DFT results

Task: estimate the DFT (PBE) result for InGa2Al2As5 (space group Cm, no. 8) (ε_biax = -2% in the (001) plane).
Answer: hole effective mass (harmonic mean over directions) 0.116 m₀, E_strained − E_unstrained 7.353 meV per atom and mean in-plane stress σ_∥ (positive = tensile) -2.389 GPa

Q: What does PET-OMAD-S+D3(BJ) (machine-learned potential) give for Al4Se3S (space group P3m1, no. 156) (-0.5% axial strain in the [11-20] direction)?
A: The E_strained − E_unstrained is 0.165 meV per atom and the tension-positive uniaxial stress is -0.448 GPa.

Task: estimate the PBE+D3(BJ) result for ScInTe3 (space group P3m1) (remark: without LO-TO splitting).
Answer: maximum zone-center phonon frequency (no LO-TO splitting) 288 1/cm

Q: What does DFT (PBE) give for Co5Ru3 (space group P-6m2)?
A: The net spin moment is 1.01 μB/atom.

Q: What does HSE06@PBE give for Sn2S3Se (space group Cm) (-0.75% biaxial strain in the (100) plane)?
A: The calculated E_g (direct) is 1.878 eV.

Q: What does WC give for YScInN3 (space group Imm2, no. 44) (at the lattice parameters of YScGaN3)?
A: The calculated E_g (direct) is 1.620 eV.

Q: What does PET-MAD-S 1.6 (machine-learned potential) give for t-hafnium(IV) oxide (ε_biax = -3.6% in the (100) plane)?
A: The lowest zone-center optical phonon frequency (negative if imaginary) is -98.59 1/cm.

Task: estimate the PW91 result for PtSi (platinum monosilicide) (space group P6_3mc, no. 186) (remark: doubtful).
Answer: near-Fermi-level density of states (DOS, window half-width ≈ 0.2 eV) 0.323 states/eV per atom and mean Fermi velocity ⟨v_F⟩ 9.365 10⁵ m/s

Task: estimate the PBE+D4 result for AlB2N2Sb (space group Cm).
Answer: volume 14.3 Å3/atom

Q: What does r2SCAN meta-GGA give for In2GaTe2Se (space group Immm, no. 71)?
A: The near-Fermi-level density of states (DOS, window half-width ≈ 0.2 eV) is 0.344 states/eV per atom.

Q: What does DFT (PBE) give for Ni3Cu7Sn3 (space group P6_3, no. 173)?
A: The net spin moment is 0.00 μB/atom.

Task: estimate the HSEsol result for ScGaO3 (space group R3c).
Answer: calculated E_g (direct) 5.213 eV

Task: estimate the MACE-MPA-0+D3(BJ) (machine-learned potential) result for WMoS3Te (space group Imm2, no. 44) (ε_biax = -2.25% in the (010) plane).
Answer: E_strained − E_unstrained 16.66 meV per atom and mean in-plane stress σ_∥ (positive = tensile) -6.306 GPa

Task: estimate the rigid-ion Morse (force field) result for MgZn3O4 (space group Amm2, no. 38) (+1.5% axial strain in the [001] direction).
Answer: volume 12.3 Å3/atom

Task: estimate the GW (G0W0@PBE) result for cubic perovskite caesium lead chloride (ε_biax = -0.8% in the (111) plane).
Answer: calculated E_gap 3.14 eV

Task: estimate the revPBE+D3(BJ) result for Ba2AgSb (space group Fm-3m, no. 225) (+2.25% shear deformation between [110] and [001]).
Answer: lowest zone-center optical phonon frequency (negative if imaginary) 64.71 1/cm

Task: estimate the DFT (PBEsol) result for Mg3CdS4 (space group P-43m, no. 215).
Answer: static dielectric constant ε_0 7.2

Task: estimate the DFT (PBEsol) result for WRu3O8 (space group C2/m, no. 12).
Answer: ΔH_f -1.41 eV atom⁻¹

Q: What does DFT (PBEsol) give for Ba10InAl10Sn (space group Pmm2)?
A: The ΔH_f is -0.35 eV atom⁻¹.

Q: What does DFT-LDA give for Tl3BiCl6 (space group Fm-3m, no. 225)?
A: The electron band mass is 0.58 m₀.

Q: What does HSE06 hybrid DFT give for BaF2 (barium difluoride) (space group Fm-3m, no. 225) (at the lattice parameters of SrF2)?
A: The calculated E_g (direct) is 9.596 eV.
As measured, unstrained BaF2 (fluorite, Fm-3m) has a smallest direct gap of 11.0 eV (single crystal, Γ15-Γ1 interband transition, above exciton peak, reflection spectra).

Task: estimate the HSE06 hybrid DFT result for Al3B3N5As (space group P3m1) (on the lattice of Al3B3N5P) (remark: doubtful: the cells may differ in a second way, such as a distortion that only some of them made, so their differences needn't come from the stated change).
Answer: calculated E_gap 0.00 eV

Q: What does DFT (PBEsol) give for Ge3SiO8 (space group R-3) (+1.2% biaxial strain in the (0001) plane)?
A: The electron band mass is 0.19 m₀.

Task: estimate the DFT (PBEsol) result for Li4AgF5 (space group C2/m, no. 12) (ε_biax = +1.5% in the (001) plane).
Answer: electron band mass 1.02 m₀